First-principles data

With DD-PBE0 on HSE06 geometries, we obtain for a complex of a N-for-O substitution and a Si-for-Zr substitution in monoclinic zirconia [P2_1/c, No. 14] (charge 0, spin 1/2, on the O site with 4 Zr at a mean 2.21 Å, about C1 symmetry, nucleus: Zr with 6 O at 2.03 to 2.26 Å and 1 N at 2.46 Å, 2.46 Å from the atom with the most spin) (remark: this charge is never the stable one) a ⁹¹Zr nuclear quadrupole coupling constant (NQCC) of 38.8 MHz and an integrated spin magnetization in the atom's Voronoi volume of 0.003 electrons. With PBEsol on HSE06 geometries, we obtain for Al on Zr's site next to Ti on Hf's site in HfZrO4 [Pc] (polar orthorhombic phase, Hf and Zr in alternate (001) planes, charge 0, spin 1/2, about C1 symmetry, nucleus: Zr with 7 O at 2.03 to 2.46 Å, 2.46 Å from the atom with the most spin) (remark: a lower, rearranged state exists) a ⁹¹Zr nuclear quadrupole coupling constant (NQCC) of -31.8 MHz and an integrated spin magnetization in the atom's Voronoi volume of -0.007 electrons.